DFT results

compound  case  theory  remark  result
heavily S-doped GaAlAs2 (P-4m2) with 3.12% substitution on the As sublattice (6.8×10²⁰ cm⁻³)  ordered alloy, periodic array of neutral dopants, at the undoped r2SCAN lattice, no spin-orbit coupling  TASK on r²SCAN geometries  the same calculation in HSE06 missed its lab check  computed dopant-induced band-gap change ΔEg between host-derived band edges -0.021 eV
amorphous ZrSiO4 network  one Kr atom, at one cell's lowest site, centred 2.75 Å from the nearest atom of the undisturbed glass, closest contact Kr to O 2.93 Å, at rest  r²SCAN+rVV10  a learned potential made the glass  net charge on the Kr atom by Bader partitioning 0.01 e; largest atomic displacement u_max (glass atoms only) 0.19 angstrom; energy cost of deforming the glass 0.09 eV
amorphous Ga2O3  O atom (bonded to 2 Ga; to 3 Ga without the defect; 1.91 Å from the defect) at interstitial H (charge +1; as a hydroxyl; nearest metals Ga at 2.4 Å, Ga at 2.5 Å, Ga at 2.5 Å, Ga at 2.6 Å and Ga at 3.0 Å)  r²SCAN  not checked against measurements; a learned potential made the glass; without the cell's charged background, about 0.2 eV higher per unit of positive charge; with the core hole its sign may differ  initial-state O 1s binding energy relative to the average for oxygen in the defect-free film -0.06 eV; initial-state O 1s core-level shift (CLS) from the same atom's binding energy in the pristine structure -0.07 eV
polar orthorhombic (Pca21) HfO2 with Ca on 6.25% of the cation sites and Nb on 12.5% of the cation sites  stress-free, one quasi-random Hf26Nb4Ca2O64 cell, uniform polarization reversal with oxygen crossing the cation planes, through Pbcm  r²SCAN+rVV10  not checked against measurements  ferroelectric switching energy barrier 147.1 meV per formula unit; energy of the polarization-reversed state with respect to the starting state, for a fixed dopant arrangement 2.3 meV per formula unit; ½ΔP on switching, c-axis component 69.3 μC/cm2
amorphous In-Zn-O with In:Zn = 1:2  Zn atom (bonded to 4 O; 2.97 Å from the defect) at interstitial H (charge +1; as a hydroxyl; nearest metals Zn at 2.5 Å, Zn at 2.6 Å, Zn at 2.6 Å, Zn at 2.7 Å and Zn at 2.9 Å)  LAK on r²SCAN geometries  such values missed their lab check; a learned potential made the glass  QCC C_Q for Zn-67 17.1 MHz
amorphous form of In2O3  O atom (neighbours In at 2.09 Å (which has 4 O), In at 2.22 Å (6 O), In at 2.24 Å (6 O), In at 2.45 Å (6 O)), defect-free, quenched sample 7, 1 eV broadening, energy scale calibrated to ZnO's measured peak  r²SCAN with half a core hole  such values missed their lab check; a learned potential made the glass  photon energy at which the O K-edge absorption cross section first reaches 0.25 Mb 531.26 eV; absorption-weighted mean photon energy ⟨E⟩ at the O K edge from 528 to 548 eV 537.97 eV; O K-edge XAS peak position (1st of 2 peaks) 534.0 eV; O K-edge NEXAFS peak energy (2nd peak out of 2) 538.1 eV
amorphous Ga-Zn-O with Ga:Zn = 1:2  Zn atom (neighbours O at 1.92, 2.01 and 2.03 Å; nearest metal Zn at 2.80 Å; 1.88 Å from the defect) at an O vacancy with one H 2.9 Å away (charge 0; as H on metal; the missing O was bonded to 1 Ga and 3 Zn; the metals nearest to the vacant site are Zn at 1.7 Å, Zn at 1.9 Å, Ga at 3.4 Å, Zn at 3.4 Å and Ga at 3.6 Å)  LAK on r²SCAN geometries  not checked against measurements; a learned potential made the glass; the isotropic part lacks core polarization; this form is never the stable one in HSE06  isotropic HFCC of ⁶⁷Zn 285 MHz; smallest-magnitude principal value of the ⁶⁷Zn hyperfine tensor 276 MHz; intermediate-magnitude principal value of the ⁶⁷Zn hyperfine tensor 277 MHz; ⁶⁷Zn hyperfine tensor eigenvalue of greatest magnitude 303 MHz
CH2C(O)CCHC* → CHC(O)CCHC* + H* on Ir(100)  -  RPBE//rev-vdW-DF2  -  forward activation barrier from the adsorbed reactant 0.24 eV
amorphous InGaZnO4 with a low mass density of 5.24 g cm⁻³  hydroxyl's O at interstitial H (charge +1)  HSE06 ΔSCF on r²SCAN geometries  a learned potential made the glass; some sites aren't minima in HSE06; some sites include a lasting rearrangement of the glass  O 1s XPS BE shift variability between sites (1 SD, n = 36) 0.49 eV
interstitial Pd in amorphous Ta39Al14N47  relaxed from the largest voids, mean over sites  r²SCAN  this method missed its lab check; a learned potential made the glass; other atoms move most in some hops; single hops understate the barrier to diffusion  smallest single-jump activation barrier 1.22 eV; E_sol(TS) of the lowest-barrier hop, ref. bulk Pd 2.15 eV
step with initial state cyclo[C(O)CCHCHCHCCHCH]* and final state CHCHCCHCHCHCCO* on Rh (100)  -  rev-vdW-DF2  not checked against measurements  surface reaction energy ΔE, each adsorbate in its own cell -1.16 eV
SiH3SiHSiH3 adsorbed on Si-terminated CoSi2(111) precovered with 1.8 PF3 per nm²  1.12 nm² cell  r²SCAN+rVV10//rev-vdW-DF2  the same calculation in rev-vdW-DF2 missed its lab check on clean surfaces; an adsorbed state may be short-lived  E_form using SiH4 gas and H2 gas as references -1.22 eV
reaction Si3H8* + Cl* → SiH3SiH2SiH2* + HCl* on Ru/Si-terminated CsCl-type RuSi(110) precovered with 7.2 Cl per nm²  0.97 nm² cell  optB88-vdW//rev-vdW-DF2  the same calculation in rev-vdW-DF2 missed its lab check on clean surfaces' barriers; the barrier may be too high, as the path starts above the reactants' lowest state; the layer rearranges into a higher form than its reference, and a lower one may exist; the barrier may be too low, as DFT didn't follow the whole path; the clean surface was searched harder than the layer; it binds differently on the clean surface  ΔΔE_TS (covered − clean, each vs. gas phase) 2.93 eV
a shorted capacitor of wurtzite Al0.67Sc0.33N (0001) between Pt(111) electrodes  8 cation planes thick, ordered alloy with zigzag chains of the rarer cation, fcc Pt strained to fit the film, single domain, with In in place of all the outermost cations at its top interface, polarized away from the top interface  r²SCAN+rVV10  not checked against measurements; an interface reacted  change in conduction band offset at the top electrode relative to the stoichiometric interface 0.65 eV
reaction of SiH2(CH3)2 with H2 to form SiH3CH3 and CH4 in the gas phase  -  ωB97X-D3(BJ)  -  new Si–H bond length in the first product 1.49 angstrom; BO_Mayer(Si–H) of the new bond in product 1 0.95; Hirshfeld partial charge on the Si atom of the first product 0.31 e; r(H–C) for the bond formed in the second product 1.10 angstrom; Mayer bond order of the new H-C bond in the second product 1.00
0.5 ML O(3-fold hollow)/W(110)-(2×1)  C atom (in C3H9Si; bonded to 3 H and Si; one of 3 alike) of the adsorbed product of the step SiMe3(NMe2) → SiMe3* + NMe2*, coverage 0.88 per nm²  r²SCAN on r²SCAN+rVV10 geometries  the product may have lower forms  Q_Bader of C (ground state) -0.78 e